Calculated properties

| crystal | system | method | remark | result |
|---|---|---|---|---|
| cyclo[C(CH2CH3)(SiCl3)CHCHCHCH] adsorbed on Ni/Si-terminated NiSi(111) | - | rev-vdW-DF2 | - | adsorption zero-point energy difference, adsorbed minus free state 0 eV; Bader charge on the adsorbate (net) -1.88 e; work function change upon adsorption at one adsorbate per 1.54 nm² 0.07 eV; highest harmonic wavenumber of the adsorbate 3015 1/cm |
| bare tetragonal W2N(001), of the β-Mo2N type | etch step Cl2(g) → Cl (on 1 W) + Cl (on 2 W) (Cl2 breaking its Cl-Cl bond), 1.46 nm² cell | r2SCAN+rVV10 | not checked against measurements; no saddle was found; the surface is metastable, as it has a lower form | activation energy from the initial state 0.00 eV |
| oxygen vacancy with 2 incorporated hydrogen atoms near the interface of amorphous HfO2 on amorphous InGa3Zn2O8 | in the amorphous InGa3Zn2O8, 6.3 Å away from interface 1 | HISS | one site in one model; the glass itself may hold the carrier; the passivant doesn't stay bonded at the defect; a nearby site is lower; a lower state of another sort isn't counted; the defect moves or rebonds away from this site; includes a wider rearrangement of the stack; the same calculation in HSE06 missed its lab check | (+4/+2) charge transition level above the a-InGa3Zn2O8 VBM 2.85 eV |
| anatase-type TiO2 with a clean exposed (101) plane | ordered monolayer of the phosphonic acid C12H27O3P (R-PO(OH)2 → RPO3H* + H*, R = dodecyl, H* on a surface anion), molecular coverage 5.17 nm⁻², 2 per periodic cell | rev-vdW-DF2 | protons moved, so the layer isn't quite the equation's product | N_gauche in the tails 0 per cell; average number of bonds to the surface 1 per molecule; average O–Ti bond length (molecule–surface) 2.06 Å |
| Co(CH3CH(CH3)NC(CH3)NC(CH3)CH3)(iPr-amd) adsorbed on Co/Si-terminated CoSi(100) | iPr-amd: N,N'-diisopropylacetamidinate | optB88-vdW//rev-vdW-DF2 | the same calculation in rev-vdW-DF2 missed its lab check; some starts fell apart, so it may be short-lived | formation energy relative to Co(s), CH4(g), NH3(g) and H2(g) 11.12 eV |
| beta-silicon nitride | H_i–B_Si pair, N↑ − N↓ equivalent to 1 μB at q = -1 and 0 μB at q = -2, higher-lying local minimum at q = -2 | DD-r2SCAN | one charge is never the lowest (negative U); it has rearranged away from the named sites; the pair isn't bound at some charges | ΔQ (-1/-2) 2.92 amu^½ Å; largest atomic displacement between the -1 and -2 charge states 0.84 Å |
| 3C-silicon carbide | B_Si defect, 3C polytype, charge 0, spin 1/2, about C3v symmetry, nucleus: C with 1 B at 1.65 Å and 3 Si at 1.91 Å, 3.12 Å from the atom with the most spin, mean of 3 alike | r2SCAN on HSE06 geometries | in a test radical the isotropic part was over 25% off the all-electron value | carbon-13 contact hyperfine coupling 11.3 MHz; b(¹³C) (where A∥ = a + 2b) 4.03 MHz |
| gas-phase dissociative ionization e⁻ + Ru(PhEt)(C4H6) → Ru(PhEt) + 1,3-C4H6⁺ + 2 e⁻ | PhEt: ethylbenzene, ligand: butadiene | B2GP-PLYP-D3(BJ)//ωB97X-D3(BJ) | not checked against measurements | thermodynamic energy threshold E_thr at 0 K 12.77 eV |
| a free-standing (112) film of 10 cation layers cut from tetragonal (P42/nmc) Hf0.5Zr0.5O2 | indexed on a 3.6 × 3.6 × 5.2 Å cell, Hf and Zr in alternate planes, bare | PBEsol on r2SCAN+rVV10 geometries | not checked against measurements | ΔE_bulk of the parent phase relative to the m-phase (P21/c) 106.6 meV per cation |
| sinoite (disilicon dinitride oxide) | V_Si–F_O pair, charge -1, spin 1, about C1 symmetry, nucleus: N with 2 Si at 1.68 to 1.69 Å, with the most spin | DD-PBE0 on HSE06 geometries | - | ¹⁴N Fermi contact hyperfine constant 26.0 MHz; dipolar hyperfine coupling T of ¹⁴N (A∥ = A_iso + 2T) 19.0 MHz; ¹⁴N nuclear quadrupole coupling constant 5.49 MHz; atomic spin population (Voronoi partitioning) 0.816 electrons |
| gaseous In(allyl)Cl2 | - | PBE0-D3(BJ) | - | shortest In-C distance, centre to ligand 2.157 Å; largest In-C separation between central In and a ligand C 3.854 Å; In-Cl bond distance, center to ligand 2.325 Å; intrinsic atomic orbital (IAO) charge of the central In atom 0.99 e; atoms-in-molecules (AIM) charge of the central In atom 1.45 e |
| hexagonal GaN (P63mc) in which Sn substitutes for 1.39% of the Ga (dopant concentration 6.1×10²⁰ cm⁻³) | without spin-orbit coupling, periodic arrangement of neutral dopant atoms, undoped bulk r2SCAN cell dimensions | DFT-r2SCAN | not checked against measurements | impurity potential seen by electrons 0.65 eV from EC at a crystal momentum transfer of 0.40 Å⁻¹ (rms matrix element × V_cell) 180 eV Å³ |